Computed values

| Crystal | Symmetry | Case | Method | Remark | Specific surface energy [J/m^2] |
|---|---|---|---|---|---|
| Ba2SrSb2 | P-3m1 | (10-10) surface, 9.9 Å film | PBEsol | - | 0.73 |
| Ca6Zn5Ga | Cmmm, no. 65 | (010) surface, 7.6 Å thick film | vdW-DF | doubtful: it includes the strain energy of another functional's geometry | 0.88 |
| Ba3Ga2Si4 | C2/m | (110) surface, 7.9 Å film | r2SCAN | - | 0.66 |
| Sr6Sb3O2 | I4/mmm, no. 139 | (101) surface, 4.9 Å thick film | MACE-MPA-0 (machine-learned potential) | - | 0.56 |
| full-Heusler ZrNi2Ga | - | (110) surface, 6.4 Å thick film | HSE06 | doubtful: it includes the strain energy of another functional's geometry | 1.66 |
| AlB3As4 | R3m, no. 160 | (11-20) surface, 8.7 Å thick film | PET-MAD-S 1.6 (machine-learned potential) | - | 0.94 |
| BaCaAsF | P4/nmm, no. 129 | (101) surface, 8.4 Å thick film | LDA | doubtful: it includes the strain energy of another functional's geometry | 0.56 |
| InHBr | C2/m, no. 12 | (010) surface, 13.1 Å thick film | TM | doubtful: it includes the strain energy of another functional's geometry | 0.14 |
| Cr2CoB2 | P4/mbm, no. 127 | (101) surface, 7.8 Å thick film | PBEsol | doubtful | 3.98 |
| SnNb2O6 | C2/c | (001) surface, 5.6 Å film | r2SCAN+D3(BJ) | doubtful: it includes the strain energy of another functional's geometry | 0.65 |
| AuAlS2 | P2/c, no. 13 | (110) surface, 12.6 Å thick film | r2SCAN | - | 0.65 |
| Ti2TaNb3 | P-1 | (010) surface, 16.0 Å film | r2SCAN | - | 2.36 |
| RhPtGe2 | Pmn21, no. 31 | (010) surface, 11.1 Å thick film | r2SCAN | - | 2.03 |
| C14 HfFe2 | P63/mmc, no. 194 | (10-10) surface, 8.4 Å thick film | MACE-MPA-0 (machine-learned potential) | - | 2.34 |
| CuTa2O6 | P-1, no. 2 | (001) surface, 11.9 Å thick film | HSE06 | not the ground state | 1.30 |
| RhNiP | P4/nmm, no. 129 | (100) surface, 3.5 Å thick film | MACE-MPA-0 (machine-learned potential) | - | 1.47 |
| Nb4B2SnGe | P-6m2 | (11-20) surface, 4.9 Å film | HISS | doubtful: it includes the strain energy of another functional's geometry | 2.68 |
| TaPd | P4/mmm, no. 123 | (110) surface, 5.9 Å thick film | r2SCAN | - | 2.44 |
| NbW2Mo | Fm-3m | (110) surface, 11.2 Å film | r2SCAN+SOC | doubtful: it includes the strain energy of another functional's geometry | 3.15 |
| Sr2AgGa | Amm2, no. 38 | (010) surface, 6.8 Å thick film | HISS | doubtful: it includes the strain energy of another functional's geometry | 0.59 |
| MgRuNiGa | F-43m, no. 216 | (110) surface, 10.5 Å thick film | optB86b-vdW | doubtful: it includes the strain energy of another functional's geometry | 1.83 |
| HfAg | P4/nmm, no. 129 | (001) surface, 6.5 Å thick film | HSE06 | doubtful: it includes the strain energy of another functional's geometry | 3.11 |
| CoZnSn | Ama2, no. 40 | (100) surface, 10.3 Å thick film | MACE-MPA-0 (machine-learned potential) | - | 1.00 |
| Y3MnAl3Ge2 | P-62m, no. 189 | (10-10) surface, 17.9 Å thick film | r2SCAN | not the ground state | 1.25 |